First-principles data

Formula & Space group & System & Functional & Remark & Result \\
\hline
acetic acid adsorbed on β-Si3N4(0001) with 6.0 OH and 6.0 NH per nm² & - & coverage 0.67 per nm², intact & r2SCAN+rVV10 & not checked against measurements; the surface is metastable, as it has a lower form & E_ads (negative for stable adsorption) -0.83 eV \\
amorphous SiO2 with 4.1 OH per nm² & - & C atom (bonded to 3 H and C; C-C 1.52 Å; one of 2 alike) of intact adsorbed Hf(NEtMe)4, coverage 0.69 per nm² & r2SCAN+rVV10 & one small patch, and a learned potential made the glass; the surface is metastable, as it has a lower form; at best metastable, as a reacted form is lower & bond length d(C-H) 1.09 Å; z coordinate relative to the highest non-hydrogen atom of the slab without adsorbate -0.7 Å \\
clean C54-TiSi2(001) surface & - & MoO2Cl2 adsorbed on a full inhibitor layer of acetic acid (bound by AcOH → C2H3O2* + H*; 3.2 per nm²), less one molecule per cell,, 1.57 nm² cell, gas at 10 Pa & transition-state theory on r2SCAN+rVV10 & not checked against measurements; the slab has a lower form; with estimated vibrations & lg θeq for molecular adsorption at 400 °C, with no reactions considered 0.0 \\
Si(110):H (one H per top Si atom) after 0.8 nm⁻² of the H is displaced by F & - & removal of one surface atom as SiF(g), 1.25 nm² cell & RPBE//r2SCAN+rVV10 & not checked against measurements; an upper bound & minimum removal energy over the sites sampled, any ligands coming from the surface 4.68 eV \\
bare Ru(0001) surface & - & reaction Ru(tmm)(CO)3 → Ru(tmm)(CO)2* + CO* (Ru(tmm)(CO)3 = tricarbonyl(trimethylenemethane)ruthenium) at a full inhibitor layer of hexanethiol (bound by HexSH → C6H13S* + ½ H2; 5.7 per nm²), less one molecule per cell,, 1.57 nm² cell, gas at 10 Pa & transition-state theory on rev-vdW-DF2//r2SCAN+rVV10 & not checked against measurements; from a constrained structure, not a true saddle; the inhibitors move aside, over an unknown barrier; the top may be a constrained point on the way into the layer; with estimated vibrations & base-10 logarithm of the per-site net rate in s⁻¹ at 150 °C, assuming no competing reactions -12.0; base-10 logarithm of the per-site net rate in s⁻¹ at 250 °C, assuming no competing reactions -9.9; base-10 logarithm of the per-site net rate in s⁻¹ at 350 °C, assuming no competing reactions -8.6 \\
gaseous butylphosphonic acid (BuPO3H2) & - & C atom (bonded to 3 H and C), isolated molecule & RPBE ΔSCF on r2SCAN+rVV10 geometries & - & C 1s CEBE (vs. vacuum, calibrated to one measured line) 290.58 eV; C 1s binding energy shift relative to C bonded to 4 H in gas-phase CH4 -0.26 eV \\
a-InGaZnO4 at a low density of 5.53 g/cm³ & - & Zn atom (with a share of the trapped electrons; neighbours O at 1.88 and 2.10 Å; nearest metal Ga at 2.50 Å; 1.52 Å from the defect) at an O vacancy (charge 0; the missing O was bonded to 2 In, 1 Ga and 1 Zn; nearest metals Zn at 1.5 Å, Ga at 1.6 Å, In at 2.3 Å, In at 2.6 Å and Zn at 3.8 Å) & r2SCAN ΔSCF & not checked against measurements; a learned potential made the glass & zinc 2p core-level binding energy minus its mean value in the film without defects 0.53 eV \\
stack of Al2O3 on GaN(0001) & - & interface 1, the Ga face, (0001), of GaN against Al2O3 & r2SCAN meta-GGA & one small model of the interface; the same calculation in HSE06 missed its lab check & height of the GaN valence band maximum above that of amorphous Al2O3 0.15 eV; conduction band minimum of amorphous Al2O3 relative to the GaN conduction band minimum 1.86 eV \\
bare Mo(110) surface & - & reaction ZnEt2 → C4H9Zn* + H* (by C-H scission; ZnEt2 = diethylzinc), 1.12 nm² cell, gas at 10 Pa & transition-state theory on r2SCAN+rVV10 & this method missed its lab check on sticking probabilities; with estimated vibrations & kB T² d ln k/dT for the reaction from the adsorbed state at 250 °C 0.22 eV; log10 A (s⁻¹), reaction from the adsorbed state, 250 °C 13.3; log10 of the first-order rate constant for reaction of the adsorbed species, in s⁻¹, at 250 °C 11.2; log10 γ (γ = reaction probability per collision) at 250 °C 0.0 \\
wurtzite GaN & P63mc & Ge on Ga's site next to a vacancy of Ga, charge -1, spin 1/2, about Cs symmetry & HSE06 hybrid DFT & - & net unpaired spin on all gallium atoms combined -0.02 electrons; net unpaired spin on all germanium atoms combined 0.00 electrons; net unpaired spin on all nitrogen atoms combined 1.02 electrons \\
gas-phase reaction In(tBu)3 → In(tBu)2 + tBu & - & - & r2SCAN-D4//PBE0-D3(BJ) & not checked against measurements & BDE_298 165.5 kJ/mol \\
Ru substituting for Al at the Σ9 (221)[1-10] symmetric tilt grain boundary in CsCl-type RuAl & - & 3.75 solute atoms per nm² & r2SCAN + Landauer transport & this method missed its lab check on pure metals' clean boundaries; may not be converged & additional specific resistance due to the solute 0.619 fΩ m²; resistance-area product 1.47 fΩ m²; mean probability of electron backscattering at the interface 66.9 %; Landauer conductance divided by cross-sectional area 0.4557 ×10¹⁵ S/m² \\
an isolated pair of neutral Ti and Co atoms & - & lowest electronic state found, head-on collision, by centre-of-mass energy & scalar-relativistic LDA & not checked against measurements & distance of closest approach at 1000 eV 0.508 Å; distance of closest approach at 3000 eV 0.3443 Å \\
chlorine transfer from adsorbed MoCl3 to the Si-terminated (10-11) surface of hexagonal MoSi2 to form adsorbed MoCl2 & - & - & rev-vdW-DF2 & this method puts whole depositions too far uphill; the surface itself rearranges; a bond is so stretched that an adsorbate may be little more than its pieces & reaction energy for separately adsorbed reactants and products -0.58 eV \\
clean (2 × 1) Ge(001) surface & - & band of the antisymmetric deformation of SiH3 bonded to Si (2 modes per cell) at the reacting site after the step Si2H6(g) → Si2H5* + H* (at neighbouring atoms of two dimers in one row (bare Ge and bare Ge)), 2.6 nm² cell & rev-vdW-DF2 & not checked against measurements; the product may have lower forms & IIR per cell (E ⊥ surface) 52 km/mol \\
a-GaZnO (Ga:Zn = 1:5) & - & O atom (neighbours Zn at 1.87 Å (which has 2 O), Zn at 2.01 Å (4 O), Zn at 2.05 Å (4 O), Zn at 2.12 Å (4 O); 3.01 Å from the defect) at an O vacancy (charge +1; the missing O was bonded to 4 Zn; nearest metals Zn at 1.7 Å, Zn at 1.9 Å, Zn at 2.1 Å, Zn at 2.5 Å and Zn at 3.4 Å) & r2SCAN meta-GGA & a learned potential made the glass; this form is never the stable one in HSE06 & atomic s spin population ρs in the PAW sphere 0.002 electrons; on-site p spin magnetisation within the PAW radius 0.047 electrons \\
Al(CH3)2BrCl* → Al(CH3)BrCl* + CH3* on Al-terminated Al3Ti(110) & - & - & rev-vdW-DF2 & - & TS Al···C distance (bond cleavage) 2.21 Å; abs(ν_imag) at the TS, rigid slab 50 1/cm; transition-state net Bader charge of the adsorbate -1.16 e; ZPE difference between transition state and initial state 0.00 eV \\
Al-rich antiphase boundary on (1 1 1) with displacement vector 1/2[1 0 0] in fluorite AuAl2 & - & - & PBEsol + Landauer transport & the same calculation in r2SCAN missed its lab check on pure metals' clean boundaries & resistance-area product 0.573 fΩ m²; mean probability of electron backscattering at the interface 30.3 %; Landauer conductance divided by cross-sectional area 0.5293 ×10¹⁵ S/m² \\
Al(CH3)2Cl adsorbed on Al-terminated θ-CuAl2(001) precovered with 15.7 Al per nm² & - & 1.46 nm² cell & rev-vdW-DF2 & - & adsorbate net charge from Bader charge analysis -0.29 e; ΔΦ_ads 0.07 eV; highest harmonic wavenumber of the adsorbate 2995 1/cm \\
unsupported w-AlN(10-10) film (P6_3mc, 6 cation layers) & - & 3×2 cell, bare & r2SCAN+rVV10 & not checked against measurements & interlayer spacing between cation layers 1 and 2 (numbered from the surface, averaged over both faces) 2.614 Å; interlayer spacing between cation layers 2 and 3 (numbered from the surface, averaged over both faces) 2.675 Å; interlayer spacing between cation layers 3 and 4 (numbered from the surface, averaged over both faces) 2.682 Å \\
isolated neutral Na–Re atom pair & - & lowest electronic state found, head-on collision, by centre-of-mass energy & scalar-relativistic MP2 & not checked against measurements & distance of closest approach at 300 eV 0.744 Å; distance of closest approach at 1000 eV 0.529 Å; distance of closest approach at 3000 eV 0.3639 Å \\
reactant complex of the gas-phase reaction HfCpCl3 + B(OH)(OSiH3)2 → Hf(OB(OSiH3)2)CpCl2 + HCl & - & singlet; second reactant: a molecular model of boron's hydroxyl; surface modeled: silica & ωB97X-D3(BJ) & - & length of the Hf–Cl bond that is cleaved in the reaction 2.41 Å; Hf–Cl Mayer BO (bond cleaved in the reaction) 0.95; length of the H–O bond that is cleaved in the reaction 0.97 Å; H–O Mayer BO (bond cleaved in the reaction) 0.86; Hf–O distance (bond formed in the reaction) 2.37 Å; Hf–O Mayer BO (bond made in the reaction) 0.31 \\
amorphous In-Ga-Zn oxide (In:Ga:Zn = 2:1:3) & - & O atom (bonded to 3 In and 1 Zn; 2.91 Å from the defect) at interstitial H (charge -1; as a hydroxyl; nearest metals Zn at 2.4 Å, Ga at 2.5 Å, In at 2.7 Å, In at 2.7 Å and In at 2.7 Å) & LAK on r2SCAN geometries & such values missed their lab check; a learned potential made the glass; metals trap two of the electrons, and in HSE06 such forms are almost never as stable as charge +1; includes a lasting rearrangement of the glass & C_Q(¹⁷O) 2.69 MHz \\
zinc-blende GeSi & F-43m & interstitial H, ordered model, charge -1 & r2SCAN meta-GGA & - & distance between H and its nearest Si neighbour 1.62 Å; spring constant for stretching between hydrogen and the closest silicon atom 5.2 eV/Å²; distance from H to each of its 2nd to 4th closest Si neighbours 2.54 Å; H–Si stretching force constant for the 2nd to 4th nearest Si atoms -0.6 eV/Å²; H-Ge bond length (3 nearest Ge atoms) 2.68 Å; H–Ge bond-stretching force constant (3 nearest Ge neighbours) 1.1 eV/Å² \\